First-principles data

Q: What does B3LYP-D4/C-PCM with 12 explicit outer waters give for the monocation [LaCl2(H2O)7]⁺ in water solution (capped square antiprismatic, singlet) (remark: a species often fell apart among outer waters)?
A: The mean distance from lanthanum to the coordinated chlorine atoms is 3.140 Å, the mean La–O(H2O) bond length is 2.665 Å, the number of solute–outer water hydrogen bonds with the solute as donor is 11 and the number of hydrogen bonds accepted from outer-sphere water molecules is 8.